Sc2C [P-3m1], -2.25% biaxial strain in the (0001) plane / OFR2 / density of states within about 0.2 eV of the Fermi level: 0.739 states/eV per atom / mean Fermi velocity: 2.192 10⁵ m/s / energy relative to the unstrained cell: 16.08 meV/atom / mean in-plane stress, positive in tension: -6.263 GPa